Formula, Space group, System, Theory, Remark, Result
rutile CrO2, #136, -, GGA-PBEsol, -, N(E) within ~0.4 eV of EF 0.327 states/eV per atom; spin polarization near the Fermi level 95.39 %; maximum atom-resolved spin moment 2.064 μB
TaNbC, #8, -, PW91, -, N(E) within ~0.4 eV of EF 0.437 states/eV per atom
Cs3Y3N2, #189, "O substituting for N, 1 in 6", GGA-PBEsol, -, N(E) within ~0.4 eV of EF 1.061 states/eV per atom
ReSnS2Te2, Imm2, -, GGA-PBE, -, N(E) within ~0.4 eV of EF 0.401 states/eV per atom
TaSi4C5, #156, "N substituting for C (site 3 of 5), 1 in 20", GFN1-xTB (tight binding), -, N(E) within ~0.4 eV of EF 0.225 states/eV per atom
HfZr2N3, #71, -, AM05, -, N(E) within ~0.4 eV of EF 0.319 states/eV per atom
CoAu3, #221, -, LAK, not the ground state; doubtful, N(E) within ~0.4 eV of EF 0.364 states/eV per atom; spin polarization near the Fermi level -23.52 %
AuAg, #166, -, GGA-PBEsol, -, N(E) within ~0.4 eV of EF 0.278 states/eV per atom